Q: What does WC give for PdCuSbO [P4/nmm] (constrained to the PdCuAsO lattice)?
A: The DOS within ~0.2 eV of E_F is 0.409 states/eV per atom.